First-principles data

F₂O₈Ta₃Tl [No. 65], start: r²SCAN, carriers: electrons; G₀W₀@r2SCAN, with spin-orbit coupling where it matters, averaged at 300 K; mean effective mass of conduction electrons from one-shot GW 0.25 m₀
2H-Se₂W [No. 194], start: r²SCAN, carriers: electrons; G₀W₀@r2SCAN, with spin-orbit coupling where it matters, averaged at 300 K, over all directions; mean effective mass of conduction electrons from one-shot GW 0.53 m₀
O₅V₂ [No. 85]; G₀W₀@r2SCAN, with spin-orbit coupling where it matters, averaged at 300 K, over all directions; mean effective mass of conduction electrons from one-shot GW 1.47 m₀
GeHfSe₃ [No. 62]; G₀W₀@r2SCAN, with spin-orbit coupling where it matters, averaged at 300 K, over all directions; mean effective mass of conduction electrons from one-shot GW 0.54 m₀
NaSc2PS2 [R-3m]; G₀W₀@r2SCAN, with spin-orbit coupling where it matters, averaged at 300 K, over all directions; mean effective mass of conduction electrons from one-shot GW 0.55 m₀
SeTeW [No. 164]; G₀W₀@r2SCAN, with spin-orbit coupling where it matters, averaged at 300 K, over all directions; mean effective mass of conduction electrons from one-shot GW 0.53 m₀
CdLi₄P₂ [No. 9]; G₀W₀@r2SCAN, with spin-orbit coupling where it matters, averaged at 300 K, over all directions; mean effective mass of conduction electrons from one-shot GW 0.39 m₀
MoTe₈W₃ [No. 194], start: r²SCAN, carriers: electrons; G₀W₀@r2SCAN, with spin-orbit coupling where it matters, averaged at 300 K, over all directions; mean effective mass of conduction electrons from one-shot GW 0.59 m₀
Ba₂BiNbO₆ [No. 148]; G₀W₀@r2SCAN, with spin-orbit coupling where it matters, averaged at 300 K, over all directions; mean effective mass of conduction electrons from one-shot GW 0.54 m₀
In₃MgSb₃Te [No. 160], start: r²SCAN, carriers: electrons; G₀W₀@r2SCAN, with spin-orbit coupling where it matters, averaged at 300 K, over all directions; mean effective mass of conduction electrons from one-shot GW 0.08 m₀
AsNaS₂Sc₂ [No. 160], start: r²SCAN, carriers: electrons; G₀W₀@r2SCAN, with spin-orbit coupling where it matters, averaged at 300 K, over all directions; mean effective mass of conduction electrons from one-shot GW 0.55 m₀
BiNbO₆Rb₂ [No. 225]; G₀W₀@r2SCAN, with spin-orbit coupling where it matters, averaged at 300 K, over all directions; mean effective mass of conduction electrons from one-shot GW 0.26 m₀